Calculations on Ag2NiSn (space group Fm-3m) with LDA yield a density of states within about 0.2 eV of the Fermi level of 0.485 states/eV per atom and a mean Fermi velocity of 6.705 10⁵ m/s.
With PBE, we obtain for Li2PbTl (space group Fm-3m, #225) (remark: doubtful) a density of states within about 0.2 eV of the Fermi level of 0.488 states/eV per atom and a mean Fermi velocity of 9.937 10⁵ m/s.
Calculations on CHfNNb (space group P3m1, #156) (fixed VNbCN cell) with PBE yield a density of states within about 0.2 eV of the Fermi level of 0.182 states/eV per atom, a mean Fermi velocity of 5.208 10⁵ m/s, a Drude plasma energy (mean over directions) of 3.916 eV, a Drude plasma energy (in the basal plane) of 3.390 eV, a Drude plasma energy (along c) of 4.797 eV and a resistivity times mean free path, ρλ (mean over directions) of 19.94 10⁻¹⁶ Ω m².
With r²SCAN+D3(BJ), we obtain for S3SeWZr (space group P3m1, #156) (+2.4% biaxial strain in (0001), no Poisson relaxation) (remark: doubtful) a density of states within about 0.2 eV of the Fermi level of 0.213 states/eV per atom.
Calculations on Sc2Ni2N3Cl3 (space group P-6m2) with r2SCAN (remark: doubtful) yield a density of states within about 0.2 eV of the Fermi level of 0.213 states/eV per atom and a spin polarisation near the Fermi level of -10.46 %.
With PBE, we obtain for CoCu3 (space group Fm-3m) a density of states within about 0.2 eV of the Fermi level of 1.415 states/eV per atom, a mean Fermi velocity of 1.900 10⁵ m/s, a spin polarisation near the Fermi level of -75.43 % and a largest spin moment on one atom of 1.537 μB.
With PBEsol, we obtain for MnMo (space group Cmmm, #65) (uniaxial strain ∥ [100]: -1%) a density of states within about 0.2 eV of the Fermi level of 1.016 states/eV per atom, a mean Fermi velocity of 4.201 10⁵ m/s, a spin polarisation near the Fermi level of 39.40 %, a largest spin moment on one atom of 1.507 μB, an energy relative to the unstrained cell of 0.811 meV/atom and a uniaxial stress, positive in tension of -1.912 GPa.
Calculations on NbTa (space group Cmmm, #65) (fixed TaW cell) with PBE+SOC yield a density of states within about 0.2 eV of the Fermi level of 1.346 states/eV per atom and a mean Fermi velocity of 5.405 10⁵ m/s.
With PBE, we obtain for CCr2NNb2 (space group P4mm, #99) (uniaxial strain ∥ [100]: -3%) a density of states within about 0.2 eV of the Fermi level of 0.392 states/eV per atom, an energy relative to the unstrained cell of 14.66 meV/atom and a uniaxial stress, positive in tension of -14.10 GPa.
Calculations on InIrK (space group F-43m, #216) with r2SCAN yield a density of states within about 0.2 eV of the Fermi level of 0.784 states/eV per atom and a mean Fermi velocity of 3.215 10⁵ m/s.
Calculations on MoS2Se2V (space group P-6m2, #187) (-1.2% (0001) biaxial strain) with PBE+D3(BJ) yield a density of states within about 0.2 eV of the Fermi level of 0.279 states/eV per atom, a spin polarisation near the Fermi level of 2.02 %, a largest spin moment on one atom of 0.719 μB, an energy relative to the unstrained cell of 3.821 meV/atom and a mean in-plane stress, positive in tension of -2.787 GPa.
With PBEsol, we obtain for Ge2NiPd (space group Pmn21, #31) (uniaxial strain ∥ [100]: -0.5%) a density of states within about 0.2 eV of the Fermi level of 0.263 states/eV per atom, an energy relative to the unstrained cell of 0.056 meV/atom and a uniaxial stress, positive in tension of -0.213 GPa.
With r2SCAN, we obtain for C2NbTa (space group P-6m2, #187) a density of states within about 0.2 eV of the Fermi level of 0.771 states/eV per atom and a mean Fermi velocity of 3.512 10⁵ m/s.
With LDA, we obtain for hcp Zn (space group P63/mmc) (remark: doubtful) a density of states within about 0.2 eV of the Fermi level of 0.175 states/eV per atom.
With PBEsol, we obtain for AgAu4Pd (space group P-6m2, #187) (at 12 GPa) a density of states within about 0.2 eV of the Fermi level of 0.325 states/eV per atom.
Calculations on Zr4WC5 (space group R-3m) (+3% uniaxial strain along [0001]) with r2SCAN yield a density of states within about 0.2 eV of the Fermi level of 0.190 states/eV per atom.
With r2SCAN, we obtain for AuNi2SbO4 (space group P2/m) a density of states within about 0.2 eV of the Fermi level of 0.519 states/eV per atom.
Calculations on PdPtSn2 (space group P-3m1, #164) with PBEsol+SOC yield a density of states within about 0.2 eV of the Fermi level of 0.442 states/eV per atom and a mean Fermi velocity of 8.290 10⁵ m/s.
With BLYP, we obtain for Ta (space group Im-3m, #229) (ε = +2.4% along [110], all other strain components zero) a density of states within about 0.2 eV of the Fermi level of 1.484 states/eV per atom, a mean Fermi velocity of 5.504 10⁵ m/s, an energy relative to the unstrained cell of 8.578 meV/atom and a uniaxial stress, positive in tension of 5.583 GPa.
Calculations on RuCoSnAl (space group P4mm) (+2% biaxial strain in the (001) plane, other dimensions held) with r2SCAN yield a density of states within about 0.2 eV of the Fermi level of 0.313 states/eV per atom, a spin polarisation near the Fermi level of 10.99 % and a largest spin moment on one atom of 0.923 μB.
With PBE+D2, we obtain for CdN2Si (space group P-6m2, #187) a density of states within about 0.2 eV of the Fermi level of 0.478 states/eV per atom and a mean Fermi velocity of 3.716 10⁵ m/s.
Calculations on O2Se2VY (space group P-4m2, #115) (at 6 GPa) with SCAN yield a density of states within about 0.2 eV of the Fermi level of 0.465 states/eV per atom.
With optB88-vdW, we obtain for HfMoP2 (space group P-3m1, #164) (uniaxial strain ∥ [11-20]: +3.6%) a density of states within about 0.2 eV of the Fermi level of 0.484 states/eV per atom, an energy relative to the unstrained cell of 11.00 meV/atom and a uniaxial stress, positive in tension of 5.744 GPa.
Calculations on a freestanding sheet of CO2V2 with PBE+SOC yield a density of states within about 0.2 eV of the Fermi level of 0.329 states/eV per atom.
With PBE+D3(BJ), we obtain for S2Se2SnZr (space group P2/m, #10) (+1.5% (100) biaxial strain) (remark: doubtful: the average over energy may be far from the value at the Fermi level itself, and can even change the other way) a density of states within about 0.2 eV of the Fermi level of 0.200 states/eV per atom.
Calculations on COSc2 (space group R-3m, #166) (+1.6% (0001) biaxial strain) with LDA (VWN) yield a density of states within about 0.2 eV of the Fermi level of 0.069 states/eV per atom.
With r²SCAN+rVV10, we obtain for MoS2Te2Ti (space group P-6m2, #187) (+1.5% (0001) biaxial strain) a density of states within about 0.2 eV of the Fermi level of 0.563 states/eV per atom, a spin polarisation near the Fermi level of 48.24 % and a largest spin moment on one atom of 0.232 μB.
Calculations on NbSi6Ta2 (space group C222, #21) (+3% (001) biaxial strain) with r2SCAN yield a density of states within about 0.2 eV of the Fermi level of 0.320 states/eV per atom, an energy relative to the unstrained cell of 31.80 meV/atom and a mean in-plane stress, positive in tension of 11.04 GPa.
Calculations on BaPt5 (space group P6/mmm, #191) (-0.5% (11-20) biaxial strain) with PBEsol yield a density of states within about 0.2 eV of the Fermi level of 0.606 states/eV per atom, an energy relative to the unstrained cell of 0.807 meV/atom and a mean in-plane stress, positive in tension of -1.486 GPa.
Calculations on face-centered cubic Pd with PBE yield a density of states within about 0.2 eV of the Fermi level of 2.175 states/eV per atom, a mean Fermi velocity of 2.833 10⁵ m/s, a shear modulus (Hill average) of 47.25 GPa, a Young's modulus (Hill average) of 129.6 GPa, an elastic constant C11 of 202.7 GPa and an elastic constant C12 of 150.1 GPa. Experiment gives it a shear modulus of 44.1 GPa (polycrystal, 293 K), a Young's modulus of 117 GPa (fcc), a C11 of 224 GPa (single crystal, 298 K) and a C12 of 176.04 GPa (single crystal, 300 K).
Calculations on AsBrCoHg (space group P3m1, #156) with LDA (remark: doubtful) yield a density of states within about 0.2 eV of the Fermi level of 0.394 states/eV per atom.
Calculations on F6NbZr (space group Fm-3m, #225) with PBE yield a density of states within about 0.2 eV of the Fermi level of 1.089 states/eV per atom.